Calculated properties

With DFT-PBEsol, we obtain for tantalum molybdenum oxide (Ta<sub>2</sub>MoO<sub>8</sub>) (Cmm2) (5 GPa) an electron effective mass of 0.62 m_e.

With DFT-r2SCAN, we obtain for Mn4Si7 (P-4c2) (+1.6% uniaxial strain along [001], other dimensions held) an electron effective mass of 1.77 m_e.

With DFT-PBEsol, we obtain for Li<sub>8</sub>SF<sub>6</sub> (R-3) an electron effective mass of 0.67 m_e.

Calculations on ordered Si<sub>0.5</sub>Sn<sub>0.5</sub> (I-4) ((001) plane strained biaxially by -0.8%) with DFT (LDA) (remark: doubtful) yield an electron effective mass of 0.12 m_e.

With DFT-PBEsol, we obtain for Cs3AgH4 (Imm2) (remark: doubtful) an electron effective mass of 0.73 m_e.

Calculations on C15H30InN3O3S3 (P-1) with HSE06+D3 (remark: doubtful: the cell isn't fully relaxed) yield an electron effective mass of 4.48 m_e.

Calculations on KScSSe (R3m) with DFT-r2SCAN yield an electron effective mass of 0.71 m_e.

Calculations on C<sub>18</sub>H<sub>14</sub>O<sub>2</sub>S<sub>2</sub> (P-1) (4 GPa) with HSEsol yield an electron effective mass of 0.87 m_e.

With rev-vdW-DF2, we obtain for SO<sub>2</sub> (Aea2) an electron effective mass of 2.51 m_e.

Calculations on fergusonite LuNbO4 (C2/c) with DFT-PBEsol (remark: doubtful) yield an electron effective mass of 1.54 m_e.

With GLLB-SC, we obtain for aluminum sulfide (Al<sub>2</sub>S<sub>3</sub>) (Cm) (lattice parameters set to Ga<sub>2</sub>S<sub>3</sub> values) an electron effective mass of 0.51 m_e.

With DFT-PBEsol, we obtain for indium sulfide (In<sub>2</sub>S<sub>3</sub>) (Cc) (under uniaxial strain of -3% in the [010] direction) an electron effective mass of 0.20 m_e.

With DFT-PBEsol, we obtain for KSbSeTe (R3m) an electron effective mass of 0.15 m_e.

With DFT (LDA), we obtain for cubic CaSiO3 perovskite (Pm-3m) (-0.75% biaxial strain in the (001) plane) an electron effective mass of 0.40 m_e.

Calculations on hexagonal ZnIn<sub>2</sub>S<sub>4</sub> (P-3m1) with MGGAC yield an electron effective mass of 0.31 m_e.

With DFT-HSE06, we obtain for cadmium tantalum nitride (Cd<sub>2</sub>TaN<sub>3</sub>) (C2/m) (ε = +2.4% along [100], all other strain components zero) (remark: doubtful) an electron effective mass of 0.31 m_e.